Q: What does optB88-vdW//rev-vdW-DF2 give for the dissociation of adsorbed CHCHC into adsorbed CHC and CH on the Al-terminated RuAl(100) surface (remark: not checked against measurements)?
A: The reaction energy for separately adsorbed reactants and products is 1.08 eV.